polar orthorhombic (Pca2_1) Hf0.5Zr0.5O2, Ge on 3.12% of cation sites, uncompensated O vacancies on 3.12% of O sites, zero stress, single Zr16Hf15GeO62 SQS, homogeneous polarization switching via Pbcm, O ions crossing the cation planes / LDA (remark: not checked against measurements) / polarization switching barrier: 128.7 meV per formula unit / ΔE between final and initial polarization states, E_final − E_initial, with dopants kept on their original sites: 14.3 meV per formula unit / half the switched polarization along c: 65.4 μC cm⁻²